PET-OMAD-S (machine-learned potential) gives Sn substituting for Cu in infinite-layer SrCuO2 in P4/mmm (1 in 8) a substitution energy of -0.92 eV. DFT (PBEsol) gives a Bi_Te center in Ag2 Fr1 K1 Te2 in P-3m1, #164 (substitution level 1/8) a substitution energy of 1.73 eV. r2SCAN meta-GGA gives a Mo_Cr center in C40 CrSi2 in P6_222, #180 (substitution level 1/9) a substitution energy of -0.30 eV. r2SCAN+SOC predicts that an Ag_Rh center (11-fold site) in P4 Rh6 Sc1 in P-6, #174 (substitution level 1/18) (remark: doubtful: it includes the strain energy of another functional's geometry) has a substitution energy of 1.91 eV. r2SCAN meta-GGA predicts that a Hf_Ti center in Nb5 Ti1 in C2/m, #12 (substitution level 1/4) has a substitution energy of 0.16 eV. PET-OMat-S (machine-learned potential) predicts that a Fe_Au center in A15 V3Au (substitution level 1/8) has a substitution energy of -0.56 eV. HSE06 hybrid DFT predicts that Ni substituting for Si (next to 1 Ir, 1 Si and 7 Y) in Y2IrSi2 in C2/m (1 in 12) (remark: doubtful: it includes the strain energy of another functional's geometry) has a substitution energy of 1.20 eV. vdW-DF3-opt1 predicts that a Pb_In center in Au1 Cu4 In1 in F-43m, #216 (substitution level 1/4) has a substitution energy of 0.71 eV. r2SCAN meta-GGA predicts that a Mn_Cr center in Cr1 F5 in Pbcm, #57 (substitution level 1/4) (remark: doubtful: it includes the strain energy of another functional's geometry) has a substitution energy of 1.49 eV. HSE06 hybrid DFT gives an As_Te center (site 2 of 3) in Cd2 Te3 Zn1 in Cc, #9 (substitution level 1/18) (remark: doubtful: it includes the strain energy of another functional's geometry) a substitution energy of 1.92 eV. optB86b-vdW gives Cd substituting for Ni in B2 NiAl in Pm-3m (1 in 16) (remark: doubtful: it includes the strain energy of another functional's geometry) a substitution energy of 2.59 eV. PET-OMat-S (machine-learned potential) gives an As_P center (site 2 of 3) in P2 Sr1 in P2_1/c, #14 (substitution level 1/24) a substitution energy of 0.16 eV. DFT (PBEsol) predicts that Au substituting for Ni (next to 2 Cr, 2 Fe and 8 Ni) in CrFeNi6 in P4/mmm (1 in 24) has a substitution energy of 0.77 eV. PET-OMAD-S (machine-learned potential) gives a Hf_Nb center in cubic Nb3Sn (substitution level 1/24) a substitution energy of -0.08 eV. HSE06 hybrid DFT gives a Ge_Si center in Al3 Fe2 Si1 in Fd-3m, #227 (substitution level 1/4) a substitution energy of 1.03 eV. r2SCAN meta-GGA predicts that Sn substituting for Ir in B2 IrAl in Pm-3m (1 in 16) has a substitution energy of 4.96 eV. WC gives a Cd_Ga center in Ga1 Zn2 in I4/mmm, #139 (substitution level 1/9) (remark: doubtful: it includes the strain energy of another functional's geometry) a substitution energy of 0.31 eV. r2SCAN meta-GGA gives Ga substituting for Co (site 1 of 3) in FeCo3B4 in Pm (1 in 12) a substitution energy of 2.28 eV. HSE06 hybrid DFT gives Zn substituting for B (next to 3 N) in B5N4As in Imm2 (1 in 25) (remark: doubtful: the cell isn't fully relaxed) a substitution energy of 2.66 eV. DFT (PBEsol) gives a Pb_Ag center in Ag2 Hg1 S2 Sn1 Te2 in Fmm2, #42 (substitution level 1/8) a substitution energy of 0.26 eV. AM05 gives a Lu_La center in pyrochlore-type La2Zr2O7 (substitution level 1/8) (remark: doubtful: it includes the strain energy of another functional's geometry) a substitution energy of 0.51 eV. SCAN+rVV10 gives a Zn_In center in Cu1 In1 Si1 Te4 in I-4, #82 (substitution level 1/5) (remark: doubtful: it includes the strain energy of another functional's geometry) a substitution energy of 0.39 eV. HSE06 hybrid DFT gives a Zn_Pd center (next to 11 Ag and 1 Pd) in Ag13 Pd3 in Amm2, #38 (substitution level 1/6) (remark: doubtful: it includes the strain energy of another functional's geometry) a substitution energy of 0.36 eV. r2SCAN+rVV10 predicts that a Zn_Al center (site 1 of 4) in Al2 As1 Ga1 Sb2 in P3m1, #156 (substitution level 1/16) has a substitution energy of 0.80 eV. DFT (PBEsol) predicts that Cd substituting for Ag in Au3AgSn3 in R-3 (1 in 4) has a substitution energy of -0.07 eV. MS0 predicts that a Nb_Zr center (site 1 of 2) in B2 Co3 Zr1 in R-3m, #166 (substitution level 1/6) (remark: doubtful: it includes the strain energy of another functional's geometry) has a substitution energy of 0.64 eV. rSCAN gives K substituting for Cs (14-fold site) in Cs3PtH5 in P4/mbm (1 in 12) (remark: doubtful: it includes the strain energy of another functional's geometry) a substitution energy of 0.28 eV. HSE06 hybrid DFT predicts that a Pt_Cu center in Cu2 O4 Sr1 in I4_1/a, #88 (substitution level 1/8) has a substitution energy of -0.05 eV. vdW-DF-C09 predicts that a Re_Ta center in L12 TaCo3 (substitution level 1/8) (remark: doubtful: it includes the strain energy of another functional's geometry) has a substitution energy of 0.84 eV. PET-OMat-S (machine-learned potential) predicts that a Sn_Sb center in Hf3 Sb1 in P1, #1 (substitution level 1/8) has a substitution energy of 0.52 eV. r2SCAN meta-GGA gives Zr substituting for W (site 2 of 2) in HfW3C4 in P-1 (1 in 12) a substitution energy of -3.07 eV. r2SCAN+SOC predicts that a Si_C center (next to 3 Ta and 3 V) in C2 Nb1 Ta1 V1 in R3m, #160 (substitution level 1/14) (remark: doubtful: it includes the strain energy of another functional's geometry) has a substitution energy of 3.16 eV.